r2SCAN gives HfO2 (polar orthorhombic Pca2₁) doped with Sc on 6.25% of the cation sublattice and charge-balanced by vacancies on 1.56% of O sites (single-domain (111) epitaxial film at -2% in-plane biaxial strain, single Hf30Sc2O63 SQS, 1 ∥ long axis, 3 ∥ polarization defined relative to the fluorite phase) (remark: not checked against measurements) a piezoelectric constant e33 of -1.32 C/m², a piezoelectric constant e31 of -1.10 C/m², a piezoelectric constant e32 of -1.37 C/m², a piezoelectric constant e15 of -0.14 C/m² and a piezoelectric constant e24 of 0.66 C/m².